Simulation summary

Compound; Space group; Case; Theory; Remark; Result
low-cristobalite SiO2 (101) facet terminated by single silanols at 4.9/nm²; -; "O atom (in a molecule with no bond to the surface; bonded to H and Si; accepting 2 H bonds from O, donating an H bond to O) of intact adsorbed SiMe3(OH), coverage 0.61 per nm²"; r2SCAN+rVV10; -; "d(O–H) 0.98 Å; d(O–Si) 1.69 Å; length of the shortest hydrogen bond accepted from O (H to acceptor) 1.77 Å; H···A contact length of the donated hydrogen bond (A = O) 1.80 Å; z − z(top heavy atom of the adsorbate-free surface) 1.0 Å"
NbSi2 (niobium silicide); P6_222, #180; C40 structure, in shear on (11-20) along [0001], other stresses relaxed; r²SCAN; "this method missed its lab check; in r2SCAN an instability sets in before the peak"; "theoretical strength in shear τth (first local maximum of the Cauchy stress) 24.0 GPa; theoretical strength as a fraction of the shear modulus (τth/μ) 0.165"
β-Si3N4(0001) surface with 6.0 NH2 and 6.0 NH groups per nm²; -; "N atom (in a molecule with no bond to the surface; bonded to 2 C and Ta; N-C 1.45 Å, N-Ta 2.04 Å; one of 4 alike) of intact adsorbed Ta(NMe2)5, coverage 0.67 per nm²"; PBEsol ΔSCF on r2SCAN+rVV10 geometries; not checked against measurements; core-level N 1s binding-energy shift relative to N bonded to 2 C and Ta in gaseous Ta(NMe2)5, a mean over 4 such atoms -0.85 eV
bare Ir(111) surface; -; ordered monolayer of the phosphonic acid C6H7O3P (R-PO(OH)2 → RPO3* + H2, R = phenyl), 3.93 molecules per nm², 2 per cell; r2SCAN+rVV10 on rev-vdW-DF2 geometries; "this kind of calculation missed its lab check; such changes were mostly too negative"; WF shift vs. uncoated substrate -1.80 eV